First-principles data

crystal, case, theory, remark, energy cost of removing a neutral chlorine atom with all atomic positions fixed [eV]
Cl/Mo(100) at a coverage of 10.1 atoms/nm², "recoil ejection of Cl from the surface, kick along the outward normal to the Cl atom, which has 2 Cl-Mo bonds to the surface and is outermost, 0.79 nm² cell at 0 K", PBEsol on r²SCAN geometries, the same calculation in r2SCAN missed its lab check on differences between elements' cohesive energies, 4.21